Calculated properties

ωB97X-D3(BJ) run on gaseous NbCl5(thf)⁺, doublet, cation of: pentachloro(tetrahydrofuran)niobium finished: widest angle at niobium between Nb–Cl and Nb–O bonds = 174 deg